Simulation summary

According to r2SCAN+SOC, orthorhombic Ba2SrZn [Cmm2, #35] has a cell volume per atom of 46.5 Å3/atom.